DFT results

Within GGA-PBEsol, triclinic W2SrBa3O6F8 (P1) (remark: doubtful) is found to have an electron effective mass of 2.03 m_e.
trigonal Zn3Mg3Se4Te2 (P3m1) was studied in TM, where its electron effective mass equals 0.18 m_e.
monoclinic Cu2AgFrS2 (C2/m) was studied in BEEF-vdW, where its electron effective mass equals 0.64 m_e.
Within r²SCAN+D3(BJ), C12H12S4 (P21/c) (at 8 GPa) (remark: doubtful: two programs disagree under rVV10) is found to have an electron effective mass of 3.78 m_e.